Calculated properties

Q: What does HSE give for N on C's site next to a vacancy of Si in 4H-SiC in P63mc (4H polytype, charge -2, spin 1/2, on the hexagonal site of C and the quasi-cubic site of Si, about C1 symmetry, nucleus: Si with 4 C at 1.84 to 1.90 Å, 1.84 Å from the atom with the most spin) (remark: the isotropic part lacks core polarization)?
A: The ²⁹Si A-tensor principal component of least magnitude is 28.9 MHz, the intermediate-magnitude principal value of the ²⁹Si hyperfine tensor is 31.2 MHz and the ²⁹Si principal hyperfine coupling constant of largest magnitude is 33.7 MHz.

Q: What does HSE give for the Ge–vacancy pair (Va(Si)–Ge(Si)) in Si (charge +1, spin 1/2, about Cs symmetry, nucleus: Si with 3 Si at 2.34 to 2.37 Å and 1 Ge at 2.40 Å, 5.99 Å from the atom with the most spin) (remark: sensitive to the k-mesh; the isotropic part lacks core polarization)?
A: The ²⁹Si A-tensor principal component of least magnitude is -10.1 MHz, the intermediate-magnitude principal value of the ²⁹Si hyperfine tensor is -10.5 MHz and the ²⁹Si principal hyperfine coupling constant of largest magnitude is -21.8 MHz.